First-principles data

At the r2SCAN+rVV10 level, ordered Mg0.2Hg0.8Te [I-4m2, no. 119] shows a theoretical direct gap Eg^dir of 0.09 eV.

At the QSGW with the vertex level, cadmium fluorosulfate [P-3, no. 147] shows a QP energy gap at the vertex-corrected QSGW level of 9.48 eV and an Eg^dir (QSGW + vertex) of 10.36 eV.

According to RPBE, the (010) face of barium aluminum silicide Ba3Al2Si3 [Cmcm, no. 63] has a DFT (RPBE) adsorption energy for C* of 3.13 eV.

According to r2SCAN, YCr2Si2C [P4/mmm] has a magnetic moment of 0.00 μB/atom.

According to HSE06, CsNa5Te3 [Cmcm] has a theoretical VBM–CBM gap of 2.74 eV.

At the revTPSS level, Sc4CN [C2/m] shows a magnetic moment of 0.00 μB/atom.

According to r2SCAN, the (110) face of thulium rhodium germanide Tm4Rh7Ge6 [Im-3m, no. 229] has a γ_surf of 1.78 J/m2.

At the r2SCAN+rVV10 level, Mg2Ga2SeS4 [P-3m1, no. 164] shows a bulk modulus K of 46 GPa.